DFT results

Mg₃Ag₅Sn (space group P6₃/mcm); r²SCAN; ε_1 at 633 nm: -24; imaginary part of the dielectric constant at a wavelength of 633 nm: 20
Hf5BN4 (space group I4/m); r²SCAN; free-carrier plasma energy without interband screening: 6.19 eV; minimum Drude plasma frequency over polarization directions: 5.74 eV; −ε_1/ε_2 at 633 nm: 1.3; solar absorptance of an opaque sample: 35 %; T_lum (film thickness 10 nm): 64 %; ⟨ε_2^inter⟩ (800–2500 nm): 22
FeRh₂Pd (space group P4/mmm); r²SCAN; number of 3d electrons per iron atom in filled states: 6.4; occupied Fe 3d band center relative to the Fermi level: -3.72 eV; number of 4d electrons per rhodium atom in filled states: 8.3; occupied Rh 4d band center relative to the Fermi level: -2.68 eV; number of 4d electrons per palladium atom in filled states: 9.2; occupied Pd 4d band center relative to the Fermi level: -2.92 eV
K₂SrCdP₂ (space group Pmc2₁); r²SCAN+rVV10 shifted to the HSE06 gap; index of refraction for a-polarized light (589 nm): 3.17; real part of the refractive index for E ∥ b at 589 nm: 3.09; n_c(589 nm): 3.16
Mn₂FeSi (space group Pmmm); r²SCAN; principal component of the electric field gradient at the iron site: -4.26 ×10²¹ V/m²; η_Q(Fe): 0.12; principal component of the electric field gradient at the silicon site: 0.74 ×10²¹ V/m²; η_Q(Si): 0.81
MnAl2Cl8 (space group C2/c); r²SCAN+U+rVV10; electron effective mass m_n* (density of states): 21 m_e; conduction-band effective DOS at 300 K: 2.4e+21 cm^-3; energy separation to the next conduction band of the same spin: 0.02 eV; hole effective mass: 16 m_e; valence-band density-of-states effective mass: 7.8 m_e; effective valence band density of states (300 K): 5.5e+20 cm^-3
ZnSiF₆ (space group P-31c); r²SCAN; closest Si–F contact distance: 1.69 Å; closest Zn–F contact distance: 2.03 Å
Ca₄BiAsBr₂ (space group P2/m); r²SCAN shifted to the HSE06 gap + SOC; long-wavelength refractive index: 2.54; high-frequency dielectric constant: 6.45; index of refraction at 589 nm: 2.87; zero-frequency electronic birefringence Δn(0): 0.102; birefringence (λ = 589 nm): 0.287; absorption threshold for vertical transitions at α = 1 μm⁻¹: 1.19 eV
Ca2Rh3PtSb4 (space group P-4m2); r²SCAN; number of 5p electrons per antimony atom in filled states: 3.6; occupied Sb 5p band center relative to the Fermi level: -3.91 eV
BaGa4O7 (space group C2/c); r²SCAN; principal component of the electric field gradient at the barium site: 10.4 ×10²¹ V/m²; η_Q(Ba): 0.55; size of the Ba NMR quadrupolar coupling C_Q: 59.2 MHz; highest zero-field quadrupole resonance frequency of the Ba nuclei: 31.1 MHz
Pd₁₃Al₅ (space group C2/m); r²SCAN; average Pd Bader charge: -0.73 e; average Al Bader charge: 1.90 e
Ca₂Pt₄CuSi₃ (space group P-4m2); r²SCAN; width of the energy range where the principal components of Re ε differ in sign: 0.00 eV; ⟨ε_2^inter⟩ (800–2500 nm): 34
Ti₄Nb₅In₂ (space group C2/m); r²SCAN; ε_1 at 633 nm: -3.4; imaginary part of the dielectric constant at a wavelength of 633 nm: 24
Mg₆Ag₅In (space group Immm); r²SCAN; worst-axis ρ_0λ: 13.8 ×10⁻¹⁶ Ω m²
TlSmGeS₄ (space group P2₁/m); r²SCAN+rVV10; E(VB) − E(VB−1): 0.00 eV
Rb6SnF12 (space group R-3); r²SCAN; D(E_F): 0.76 per eV per atom
Ba8Ti3Nb4O24 (space group P3m1); r²SCAN; E(VB) − E(VB−1): 0.13 eV
Sn₃O₂F₂ (space group Pnma); r²SCAN+rVV10; theoretical density: 5.07 g/cc
HfZr₃Mn₈ (space group R3m); r²SCAN; bulk modulus B: 77 GPa
Co3AlO6 (space group C2/m); r²SCAN+U; computed electronic band gap: 0.0 eV
Sr2AuSn6 (space group Amm2), 119Sn Mössbauer spectrum; r²SCAN; mean IS (vs. CaSnO₃ or SnO₂): 2.21 mm/s
LaOsRhB₂ (space group F222); r²SCAN; D(E_F): 0.25 per eV per atom
Ba₃Ag₂Si₂ (space group C2/m); r²SCAN; absorption cross section per unit volume of a small sphere in water from 400 to 700 nm: 22 μm²/μm³; absorption cross section per unit volume of a small sphere in water from 700 to 1350 nm: 7.3 μm²/μm³
ScZr₂TiBi₂ (space group I4mm); r²SCAN; log-log slope of magnetic moment versus volume: 2.11; hydrostatic bulk modulus: 70.1 GPa